| compound | space group | case | theory | remark | CBM effective mass [m_0] |
|---|---|---|---|---|---|
| Cd2P2O7 | C2/m | - | PBE | - | 0.40 |
| Sn2SeS3 | P-3m1 | two-dimensional crystal, 1-layer | r²SCAN+D3(BJ) | - | 0.36 |
| In4GaAlN6 | Cm | - | r2SCAN | - | 0.11 |
| Mg2SiGeAs4 | I-4 | - | LDA | - | 0.49 |
| Cd3ZnHgSeTe4 | C222 | - | PBE | doubtful: it relaxed to a cell whose proportions differ from the given one's by over 8% | 0.03 |
| Al2SeS | P63mc | two-dimensional crystal, N = 2 layers | r²SCAN+rVV10 | doubtful | 0.53 |
| TeSe5 | C2 | - | LAK | - | 0.23 |
| AgBiOCl2 | Cmcm | two-dimensional crystal, N = 2 layers | rev-vdW-DF2 | doubtful: the cells may differ in a second way, such as a distortion that only some of them made, so their differences needn't come from the stated change | 0.58 |
| In4Ga4As3P5 | Amm2 | - | r2SCAN | - | 0.07 |
| ScGeBiTe4 | R3m | sheet, 1 layer | r²SCAN+rVV10 | - | 0.53 |
| MoW3O12 | Im-3m | - | RPBE | doubtful | 0.22 |
| Cd4SnSiO8 | P2/m | - | PBEsol | - | 0.16 |
| Mg3ZnCd2S3Se3 | Cm | - | PBEsol | - | 0.16 |
| La2ScInO6 | P21/c | - | r2SCAN | doubtful | 1.39 |
| 1T-HfSe2 | P-3m1 | - | rev-vdW-DF2 | - | 0.40 |
| InGaAl4As6 | C222 | - | PBEsol+D3(BJ) | doubtful | 0.15 |